First-principles data

- VMgO2 [P4/mmm], temperature: 300: r2SCAN+U four-phonon contribution to the total scattering rate of heat-carrying phonons at 300 K (BTE, r2SCAN+U) 9.8 %, phonon mean free path at 50% cumulative lattice thermal conductivity at 300 K (BTE, r2SCAN+U) 39.1 nm, increase in κL for isotopically pure versus natural material at 300 K in r2SCAN+U 3.7 %
- Ti3Ca2O8 (11-23) surface [R-3m]: r²SCAN surface energy 1.05 J/m2